Simulation summary

According to HISS, magnesium titanium bromide (MgTiBr6) (No. 148) (remark: doubtful) has a mean electron mass of 2.45 m_e.
According to PBEsol+D3, C5H4N2O3Te2 (No. 2) (remark: doubtful) has a mean electron mass of 3.92 m_e.
According to GLLB-SC, ordered Mg0.75Zn0.25S (No. 215) has a mean electron mass of 0.29 m_e.
According to DFT-PBEsol, ordered CdS0.75Te0.25 (No. 6) has a mean electron mass of 0.09 m_e.
At the DFT-PBEsol level, magnesium mercury zinc sulfide (Mg2HgZnS4) (No. 8) (on the lattice of Cd2HgZnS4) shows a mean electron mass of 0.15 m_e.
At the r2SCAN+D3(BJ) level, indium gallium aluminum selenide (InGaAlSe3) (No. 8) shows a mean electron mass of 0.30 m_e.
At the MS-PBEl level, rubidium hafnium telluride (Rb4HfTe4) (No. 121) (remark: doubtful) shows a mean electron mass of 1.31 m_e.
According to optB88-vdW, Pb2I3Br (P-3m1) (on the lattice of Ba2I3Br) has a mean electron mass of 0.51 m_e.
At the HSEsol level, Al2STe2 (No. 44) shows a mean electron mass of 0.36 m_e.
According to r2SCAN+D3(BJ), Pd2GeS6 (C2/m) has a mean electron mass of 0.75 m_e.
At the DFT-HSE06 level, TlSbF6 (R-3) (on the lattice of TlUF6) shows a mean electron mass of 0.92 m_e.
According to GLLB-SC, Ba3ZnAs2O (No. 123) (at 0.5 GPa) has a mean electron mass of 0.47 m_e.
According to DFT-r2SCAN, LaY2Al3O9 (Cm) has a mean electron mass of 1.11 m_e.
According to DFT-r2SCAN, magnesium cadmium mercury telluride (Mg3Cd2HgTe6) (No. 8) (-1.5% uniaxial strain along [100]) has a mean electron mass of 0.14 m_e.
At the MS-B86bl level, Os2As2TeSe (No. 2) (remark: doubtful) shows a mean electron mass of 0.57 m_e.
At the r2SCAN+D3(BJ) level, SiO2 (P21) (+1.5% shear strain between [100] and [010]) shows a mean electron mass of 0.54 m_e. As measured, SiO2 (amorphous) has an electron mass of 0.5 m_e (film, tunnelling effective mass, thermally grown thin oxide, Fowler-Nordheim tunnelling).
At the DFT-r2SCAN level, BaSrCuAsO (No. 8) shows a mean electron mass of 0.89 m_e.
At the GAM level, BWO (No. 41) (-1.5% biaxial strain in the (001) plane) (remark: doubtful) shows a mean electron mass of 1.42 m_e.
At the DFT-PBEsol level, Cd2Mn2SSe3 (P1) (+2.4% uniaxial strain along [001]) shows a mean electron mass of 0.20 m_e.
At the DFT-r2SCAN level, francium potassium silver antimonide (FrK2Ag3Sb2) (No. 166) shows a mean electron mass of 0.27 m_e.
At the r2SCAN+D3(BJ) level, C10H10O4Te2 (No. 2) (at 1 GPa) shows a mean electron mass of 1.24 m_e.
At the HSEsol level, C18H12N2S2 (C2) shows a mean electron mass of 2.63 m_e.
At the DFT-PBEsol level, Rb2CdGeSe4 (No. 5) shows a mean electron mass of 0.43 m_e.
According to DFT-PBEsol, K6Fe2O5 (Cm) (+0.8% uniaxial strain along [001]) (remark: doubtful) has a mean electron mass of 1.65 m_e.
At the DFT-PBEsol level, Cu2Tl2SiGeSe8 (No. 5) shows a mean electron mass of 0.07 m_e.
According to vdW-DF2, disilicon hexabromide (No. 148) (on the lattice of SiI3) has a mean electron mass of 1.51 m_e.
According to DFT-HSE06, BaZrSn2O7 (C2) has a mean electron mass of 0.46 m_e.
At the DFT (LDA) level, C10H2F2O2S2 (C2/c) shows a mean electron mass of 4.19 m_e.
According to DFT-r2SCAN, CuGa2PS2 (No. 119) has a mean electron mass of 0.18 m_e.
At the MS1 level, barium aluminum zirconium oxide (BaAl2ZrO6) (No. 155) shows a mean electron mass of 1.25 m_e.
According to PBEsol+SOC, La2Si2O7 (C2/m) has a mean electron mass of 0.61 m_e.
According to DFT-PBEsol, BaNaSeF (No. 129) has a mean electron mass of 0.31 m_e.